Calculations on the 24 Zn atoms in InGaZnO₄ (amorphous, quench rate = 270 K/ps) (defect-free, quenched sample 2) with LAK on r2SCAN geometries (remark: such values missed their lab check; a learned potential made the glass) yield a mean size of the quadrupole coupling C_Q of ⁶⁷Zn (over all) of 26.5 MHz, a mean size of the quadrupole coupling C_Q of ⁶⁷Zn (over the 19 bonded to 4 O) of 24.6 MHz and a mean size of the quadrupole coupling C_Q of ⁶⁷Zn (over the 3 bonded to 5 O) of 22.3 MHz.